DFT (r2SCAN) gives CsCl-type cobalt monosilicide (No. 221) (remark: doubtful: it includes the strain energy of another functional's geometry) a ΔE relative to P213 of 154.2 meV/atom.
DFT (PBE) predicts that Ta2MoN3 (P-6) has a volumetric mass density of 12.16 g/cc, a mean NN distance of 2.077 Å, a unit cell dimension a of 5.201 Å, a length of lattice vector c of 2.913 Å and a mean distance d_avg of the 6 nearest atoms from the Mo site of 2.173 Å.
Measurements on HfTiO4 (orthorhombic, Pbcn) find an optical gap of 3.42 eV (film, annealed, indirect allowed transition, XPS Hf:Ti 0.38:0.62, optical absorption). DFT (PBE) predicts that HfTiO4 (I41/amd) has a calculated energy band gap of 3.68 eV.
BLYP gives rock-salt ZrS (Fm-3m) a DOS within ~0.2 eV of EF of 0.723 states/eV per atom and an average Fermi velocity of 7.454 10⁵ m/s.